{"formula": "tetragonal PdF₂", "xc": "DFT (r2SCAN)", "avg. Bader charge (Pd) [e]": 1.33, "avg. Bader charge (F) [e]": -0.67}
{"formula": "BaSrBiO₄", "sg": "I4mm, No. 107", "xc": "DFT (r2SCAN)", "avg. Bader charge (Ba) [e]": 1.55, "avg. Bader charge (Sr) [e]": 1.62, "avg. Bader charge (Bi) [e]": 2.19, "avg. Bader charge (O) [e]": -1.34}